We ran DFT-r2SCAN on pyrochlore Sm2Ti2O7 and found that its single-crystal elastic constant C11 is 346 GPa, its single-crystal elastic constant C12 is 131 GPa and its single-crystal elastic constant C44 is 107 GPa.